| Compound | System | Method | Nearest-neighbour distance d_NN of Sc (neighbour: Te), charge 0 [Å] | Distance of the Sc atom from the lattice site, charge 0 [Å] |
|---|---|---|---|---|
| rhombohedral Bi2Te3 | Sc_Bi | DD-RSH-CAM | 2.96 | 0.23 |